Computed values

formula & method & result \\
\hline
orthorhombic Ba$_{2}$ZnBi$_{2}$(010)/tetragonal HfO$_{2}$(001) stack & r2SCAN+rVV10 & work per unit area to separate the interface into two free surfaces 0.88 J/m^2; shortest interfacial contact distance 2.78 angstrom; interface dipole -1.47 eV \\
interface of AlGaAs (31.25% Al) with Ge, (110) orientation, at the in-plane lattice constant of GaAs & HSE06 + spin-orbit coupling & VBM of Al$_{0.3125}$Ga$_{0.6875}$As relative to Ge -0.791 eV; calculated energy gap of Al$_{0.3125}$Ga$_{0.6875}$As 1.719 eV; calculated energy gap of Ge 0.711 eV \\